Computed values

| Crystal | Symmetry | System | Functional | Work function φ [eV] |
|---|---|---|---|---|
| hexagonal ordered Hf0.25Zr0.5Ti0.25N(11-20) slab | P-6m2 | film thickness 4.6 Å | EV93 | 3.24 |